{"formula": "m-ZrO2", "case": "Ir substituting for Zr, charge 0, spin 1/2, about C1 symmetry, nucleus: Zr with 7 O at 2.05 to 2.26 Å, 3.2 Å from the atom with the most spin", "xc": "DD-PBE0 on HSE06 geometries", "remark": "hardly checked against measurements for such a metal; the isotropic part lacks core polarization", "⁹¹Zr dipolar hyperfine term T (A∥ = a_iso + 2T) [MHz]": -1.47}
{"formula": "ordered Hf0.5Zr0.5O2", "sg": "Pc", "case": "Ta substituting for Hf adjacent to a missing O atom, polar orthorhombic phase, Hf and Zr in alternate (001) planes, charge -2, spin 1/2, on the O site with 1 Hf and 2 Zr at a mean 2.11 Å, about C1 symmetry, nucleus: Zr with 6 O at 2.16 to 2.46 Å and 1 Ta at 2.83 Å, 2.83 Å from the atom with the most spin", "xc": "PBEsol on HSE06 geometries", "remark": "hardly checked against measurements for such a metal; the isotropic part lacks core polarization", "⁹¹Zr dipolar hyperfine term T (A∥ = a_iso + 2T) [MHz]": 4.92}